First-principles data

AlN(0001) surface with 75% of the surface Al sites terminated by OH and 25% by H2O, band of the O-H stretch of hydrogen-bonded OH bonded to Al (one mode per cell), supercell cross-section 1.0 nm² | PBEsol (remark: not checked against measurements; the slab has an unscreened polarization field; rough, from few k-points) | absolute IR intensity A per cell (E ∥ surface, both directions summed): 400 km/mol
hydroxylated α-cristobalite SiO2(101) (single silanols, 4.9 OH/nm²), band of the bend of SH bonded to Hf (mixed with the torsion of OH bonded to Si; one mode per cell) at the reacting site after the step O-HfCl3* + H2S → O-HfCl2(SH)* + HCl (earlier: HfCl4 binds at O-H and loses Cl as HCl), supercell cross-section 1.6 nm² | rev-vdW-DF2 (remark: not checked against measurements; the product may have lower forms) | infrared band strength per cell for out-of-plane polarisation: 0.0 km/mol
p(2×2) buckled-dimer reconstruction of clean Si(100), band of the umbrella of CH3 bonded to N (4 modes per cell) at the reacting site after the step Hf(NEtMe)4 → Hf(NEtMe)3* + NEtMe*, supercell cross-section 1.2 nm² | PBEsol (remark: not checked against measurements; the product may have lower forms; rough, from few k-points) | absolute IR intensity A per cell (E ∥ surface, both directions summed): 99 km/mol
hydroxylated α-Al2O3(0001) surface with 15.3 bridging OH groups per nm², band of the rock of CH3 bonded to N (mixed with the antisymmetric deformation of CH3 bonded to N; the highest in wavenumber of 3 such; one mode per cell) at the reacting site after the step O-H* + SiMe2(NMe2)2 → O-SiMe2(NMe2)* + HNMe2, supercell cross-section 1.4 nm² | r²SCAN+rVV10 (remark: not checked against measurements; the product may have lower forms) | infrared band strength per cell for out-of-plane polarisation: 4.7 km/mol
uncovered (0001) face of cobalt, band of the symmetric C-H stretch of CH2 bonded to C and S (one mode per cell) at the reacting site after the step EtSH → SEt* + H* (EtSH dissociates at a bond to H), supercell cross-section 0.8 nm² | PBEsol (remark: not checked against measurements; the product may have lower forms) | infrared band strength per cell for out-of-plane polarisation: 0.4 km/mol
β-Si3N4(0001) with 6.0 NH2/nm² and 6.0 NH/nm², band of the antisymmetric Mo-F stretch of F bonded to Mo (2 modes per cell) at the reacting site after the step N-MoF5* + N2H4 → N-MoF4(NHNH2)* + HF (earlier: MoF6 binds at N-H and loses F as HF; one surface proton had also moved), supercell cross-section 1.5 nm² | PBEsol (remark: not checked against measurements; the product may have lower forms; less sure, as it couples to atoms that were held; rough, from few k-points) | absolute IR intensity A per cell (E ∥ surface, both directions summed): 380 km/mol
otherwise H-covered Ge(001)-2×1, with its top layer of Si, band of the Si-Cl stretch of Cl bonded to Si (one mode per cell) at the reacting site before the step Cl* + H* → HCl(g) (with both atoms from the first of two neighbouring top atoms that aren't dimerised (SiH-Cl and SiH-H); each site atom also has an outer H), 2.6 nm² cell | PBEsol (remark: not checked against measurements) | infrared band strength per cell for out-of-plane polarisation: 22 km/mol